Computed values

sapphire (Al2O3), Re_Al defect, most stable geometry for each charge state; HSE06 hybrid DFT (remark: not checked against measurements); (+/0) thermodynamic transition level above the valence band edge 4.75 eV; d(E_T − E_V)/dp, +1/0 level 3 meV/GPa; linear pressure coefficient of E_CBM − ε(+1/0) 48 meV/GPa
wurtzite-structure AlN containing 16.7 at.% beryllium and 16.7 at.% silicon relative to total cations, cell relaxed to zero stress, single Al32Be8Si8N48 SQS, lowest-energy polarization inversion path found with no imposed uniformity, 48 f.u.; HSE06 on r2SCAN+rVV10 geometries (remark: not checked against measurements); switching barrier E_b 76.6 meV per formula unit
the reaction Al(N(CH3)2)Cl2* → AlCl2* + N(CH3)2* on Al-terminated Ni2Al3(10-11); optB88-vdW//rev-vdW-DF2 (remark: this method puts whole depositions too far uphill); reaction energy E_rxn, non-interacting separate adsorbates 0.39 eV
a-InGaZnO (In:Ga:Zn = 3:2:1), Ga atom (bonded to 4 O; 3.22 Å from the defect) at interstitial H (charge -1; as a hydroxyl; nearest metals Zn at 2.4 Å, Zn at 2.6 Å, Ga at 2.7 Å, In at 2.7 Å and In at 3.0 Å); HSE06 on r2SCAN geometries (remark: such values missed their lab check; a learned potential made the glass; metals trap two of the electrons, and in HSE06 such forms are almost never as stable as charge +1; includes a lasting rearrangement of the glass); ⁷¹Ga quadrupolar coupling constant C_Q 7.3 MHz
reaction MoF5(g) + 27/4 SiH2I2(g) → MoSi2(s) + 1/4 SiF4(g) + 4 SiFI3(g) + 1/2 SiHI3(g) + 13/2 H2(g); ωB97M-V with measured sublimation enthalpies and rev-vdW-DF2's formation energy of the solid (remark: this method missed its lab check); enthalpy change of the reaction at 298 K -8.43 eV
product complex of the gas-phase ligand exchange Hf(N(CH3)2)3Cp + Al(CH3)3 → Hf(N(CH3)2)2(CH3)Cp + Al(N(CH3)2)(CH3)2, S = 0; PBE0-D3(BJ)//ωB97X-D3(BJ) (remark: not checked against measurements); enthalpy relative to the separated reactants at 298 K -123.7 kJ mol⁻¹
NiAl intermetallic (Pm-3m), Ca_Al defect; r2SCAN meta-GGA (remark: not checked against measurements); defect formation energy of dissolved Ca, chemical potentials fixed by bulk Ca and bulk Al 2.95 eV
amorphous InGaZnO4 generated with a cooling rate of 3 K/ps, O atom (of a hydroxyl; neighbours Zn at 2.01 Å (which has 4 O), Zn at 2.03 Å (4 O), In at 2.19 Å (6 O); H at 1.004 Å; 1.0 Å from the defect) at interstitial H (charge +1; as a hydroxyl; nearest metals Zn at 2.4 Å, Zn at 2.4 Å, In at 2.6 Å, Zn at 2.7 Å and In at 2.9 Å), convolved with a 1 eV broadening function, energies calibrated on the observed peak of ZnO; LAK with a full core hole on r2SCAN geometries (remark: not checked against measurements; a learned potential made the glass); O K-edge peak absorption cross section (single peak) 1.56 Mb
wurtzite AlN with Y on 8.33% of the cation sites, (0001) film at -1% biaxial strain, one quasi-random Al44Y4N48 cell, uniform polarization reversal through the layered hexagonal structure; r2SCAN+rVV10; P_s = ΔP/2 along the c axis 132.0 μC cm⁻²; mean anion displacement between the two polarization states, relative to the cations 1.200 angstrom; path-averaged dynamical charge of the anion -2.95 e
molybdenum phosphide MoP (P-6m2), Zr_Mo defect; optB86b-vdW on r2SCAN geometries (remark: not checked against measurements); defect formation energy of dissolved Zr, chemical potentials fixed by bulk Zr and bulk Mo -0.77 eV
[Ti(C2H3O3)(OH)(H2O)4]²⁺ complex in water, octahedral, singlet, ligand bound by 1 alcohol O, protonated at carboxyl O; ligand, in any protonation state: glycolate; B3LYP-D4/C-PCM with no outer waters; O–H bond length for the most positively charged H 0.973 angstrom; zero-point energy (ZPE) 448.8 kJ mol⁻¹; titanium coordination number (CN) 6
reaction SiF* → F* + Si* on Si-terminated tetragonal WSi2(112) precovered with 4.8 Cl per nm², slab area 1.24 × 10⁻¹⁴ cm² per cell; r2SCAN+rVV10//rev-vdW-DF2 (remark: the same calculation in rev-vdW-DF2 missed its lab check on clean surfaces' barriers; the surface itself rearranges; the layer rearranges into a higher form than its reference, and a lower one may exist); reverse reaction barrier with respect to separately adsorbed products 1.52 eV